{"formula": "β1-Ni3Si", "xc": "hybrid DFT (HSE06)", "DOS near EF (about ±0.2 eV) [states/eV per atom]": 0.337, "average vF [10⁵ m/s]": 1.940}
{"formula": "CaZn2GaAl", "sg": "Imm2, orthorhombic", "case": "constrained to the LaZn2GaAl lattice", "xc": "MS2", "DOS near EF (about ±0.2 eV) [states/eV per atom]": 0.322}
{"formula": "TiCuZnAl", "sg": "Pmmm", "xc": "optB88-vdW", "DOS near EF (about ±0.2 eV) [states/eV per atom]": 0.724, "average vF [10⁵ m/s]": 3.495}
{"formula": "La2SbSe", "sg": "R-3m, rhombohedral", "xc": "vdW-DF3-opt1", "DOS near EF (about ±0.2 eV) [states/eV per atom]": 0.442, "average vF [10⁵ m/s]": 5.660}
{"formula": "CoPd2Si6", "sg": "P-3m1, trigonal", "case": "constrained to the CoNi2Si6 lattice", "xc": "DFT (LDA)", "DOS near EF (about ±0.2 eV) [states/eV per atom]": 0.147}
{"formula": "AgCu5", "sg": "P4/mmm", "xc": "rev-vdW-DF2", "DOS near EF (about ±0.2 eV) [states/eV per atom]": 0.304}
{"formula": "Cu2Al7", "sg": "P-31m, trigonal", "case": "constrained to the Ag2Al7 lattice", "xc": "DFT-PBEsol", "remark": "doubtful", "DOS near EF (about ±0.2 eV) [states/eV per atom]": 0.365}
{"formula": "YMn2GeSi", "sg": "I4mm", "xc": "hybrid DFT (HSE06)", "DOS near EF (about ±0.2 eV) [states/eV per atom]": 0.239, "spin polarisation of the electronic states near the Fermi level [%]": -29.22, "maximum local spin moment [μB]": 3.996}
{"formula": "Ba2Pd2SiGe5", "sg": "Amm2, orthorhombic", "case": "+2.4% shear deformation between [010] and [100]", "xc": "DFT-PBEsol", "DOS near EF (about ±0.2 eV) [states/eV per atom]": 0.352, "total energy per atom referenced to zero strain [meV per atom]": 0.807, "τ_shear [GPa]": 0.697}
{"formula": "AuPbAs", "sg": "P3m1", "xc": "DFT (r2SCAN)", "DOS near EF (about ±0.2 eV) [states/eV per atom]": 0.175}
{"formula": "Na3HgF6", "sg": "R3, rhombohedral", "case": "at 12 GPa", "xc": "HSE12s", "remark": "doubtful: the average over energy may be far from the value at the Fermi level itself, and can even change the other way", "DOS near EF (about ±0.2 eV) [states/eV per atom]": 0.898}
{"formula": "Sr2CaAu", "sg": "Amm2, orthorhombic", "xc": "MS-B86bl", "DOS near EF (about ±0.2 eV) [states/eV per atom]": 0.688, "average vF [10⁵ m/s]": 3.752}
{"formula": "TiCuB", "sg": "Cmcm, orthorhombic", "case": "(001)-plane biaxial strain: -2.25%, cell clamped out of plane", "xc": "DFT-PBEsol", "DOS near EF (about ±0.2 eV) [states/eV per atom]": 0.335, "total energy per atom referenced to zero strain [meV per atom]": 16.40, "mean biaxial stress (tension positive) [GPa]": -11.60}
{"formula": "InGaSbN", "sg": "P4/nmm, tetragonal", "xc": "GAM", "DOS near EF (about ±0.2 eV) [states/eV per atom]": 0.272}
{"formula": "TaReS3Te", "sg": "P3m1, trigonal", "xc": "DFT (LDA)", "DOS near EF (about ±0.2 eV) [states/eV per atom]": 0.855, "maximum local spin moment [μB]": 0.000}
{"formula": "VRuNiAu", "sg": "Pmmm", "xc": "DFT (LDA)", "DOS near EF (about ±0.2 eV) [states/eV per atom]": 0.934, "average vF [10⁵ m/s]": 2.243, "spin polarisation of the electronic states near the Fermi level [%]": 16.13, "maximum local spin moment [μB]": 0.194}
{"formula": "CuNb2S5O", "sg": "P1, triclinic", "xc": "PBEsol+U", "DOS near EF (about ±0.2 eV) [states/eV per atom]": 0.295}
{"formula": "Ti4C2SbP", "sg": "P-6m2, hexagonal", "xc": "optB88-vdW", "DOS near EF (about ±0.2 eV) [states/eV per atom]": 0.513}
{"formula": "InGa2B2Bi5", "sg": "R3m, rhombohedral", "xc": "hybrid DFT (HSE06)", "DOS near EF (about ±0.2 eV) [states/eV per atom]": 0.133}
{"formula": "Zr3Bi2", "sg": "R-3m, rhombohedral", "xc": "DFT (LDA)", "DOS near EF (about ±0.2 eV) [states/eV per atom]": 0.673}
{"formula": "ZrNiCuAl", "sg": "P-3m1", "xc": "DFT (r2SCAN)", "DOS near EF (about ±0.2 eV) [states/eV per atom]": 0.479, "ΔE relative to F-43m [meV per atom]": -6.81}
{"formula": "WRu2Ga", "sg": "P4/mmm, tetragonal", "xc": "optB86b-vdW", "DOS near EF (about ±0.2 eV) [states/eV per atom]": 0.618, "average vF [10⁵ m/s]": 4.777}
{"formula": "TiIrRhGa", "sg": "I-4m2", "xc": "AM05", "DOS near EF (about ±0.2 eV) [states/eV per atom]": 0.266, "average vF [10⁵ m/s]": 6.710}
{"formula": "Hf3ZrC2N2", "sg": "Pmm2, orthorhombic", "xc": "DFT (r2SCAN)", "DOS near EF (about ±0.2 eV) [states/eV per atom]": 0.177}
{"formula": "Al2W5", "sg": "R-3m, rhombohedral", "xc": "DFT-PBEsol", "DOS near EF (about ±0.2 eV) [states/eV per atom]": 0.772, "G_Hill [GPa]": 77.52, "Young's modulus (Voigt–Reuss–Hill average) [GPa]": 208.7, "elastic tensor component C11 [GPa]": 386.1, "elastic tensor component C12 [GPa]": 166.2, "elastic tensor component C13 [GPa]": 116.9}
{"formula": "Ti4SbN2S", "sg": "P-6m2, hexagonal", "xc": "BEEF-vdW", "DOS near EF (about ±0.2 eV) [states/eV per atom]": 0.544}
{"formula": "ZrRhPdAu", "sg": "Pmmm", "case": "-0.8% uniaxial strain along [010]", "xc": "hybrid DFT (HSE06)", "DOS near EF (about ±0.2 eV) [states/eV per atom]": 0.123, "total energy per atom referenced to zero strain [meV per atom]": 0.611, "σ (uniaxial, tension positive) [GPa]": -1.571}
{"formula": "AgLa2", "sg": "P4/mmm, tetragonal", "xc": "AM05", "DOS near EF (about ±0.2 eV) [states/eV per atom]": 1.401}
{"formula": "Ca2Fe2Ge2C", "sg": "C2/m, monoclinic", "xc": "hybrid DFT (HSE06)", "DOS near EF (about ±0.2 eV) [states/eV per atom]": 0.320}
{"formula": "NiAu4Li", "sg": "P4/mmm", "xc": "DFT (r2SCAN)", "DOS near EF (about ±0.2 eV) [states/eV per atom]": 0.495}
{"formula": "Ru5Al2", "sg": "R-3m", "case": "on the lattice of Fe5Al2", "xc": "DFT-PBEsol", "DOS near EF (about ±0.2 eV) [states/eV per atom]": 0.945, "spin polarisation of the electronic states near the Fermi level [%]": 7.55, "maximum local spin moment [μB]": 0.725}
{"formula": "AlInS2", "sg": "R-3m, rhombohedral", "xc": "DFT (r2SCAN)", "DOS near EF (about ±0.2 eV) [states/eV per atom]": 0.061}